Crystal; Symmetry; Theory; Result
tetragonal Ta-W-Cu compound Ta₂WCu; #123; DFT (r2SCAN); "field gradient Vzz (Ta) 7.52 ×10²¹ V/m²; field gradient's asymmetry (Ta) 0.00; quadrupole coupling size (Ta) 576 MHz; highest NQR line (Ta) 124 MHz; field gradient Vzz (W) 8.50 ×10²¹ V/m²; field gradient's asymmetry (W) 0.00"
tetragonal Cu-Au-Al compound Cu₄Au₅Al; #123; DFT (r2SCAN); "field gradient Vzz (Al) -0.55 ×10²¹ V/m²; field gradient's asymmetry (Al) 0.00; quadrupole coupling size (Al) 1.94 MHz; highest NQR line (Al) 0.582 MHz"